Calculations on triclinic Ca₅Co₃Si₄O₁₆ (space group P1̄, triclinic) with DFT-HSE06 yield a sizes of the largest moments within atomic spheres (Co) of 2.65 μB.

With DFT-HSE06, we obtain for rhombohedral La₇MnCl₁₂ (space group R3̄, rhombohedral) a sizes of the largest moments within atomic spheres (Mn) of 1.04 μB and a sizes of the largest moments within atomic spheres (La) of 0.15 μB.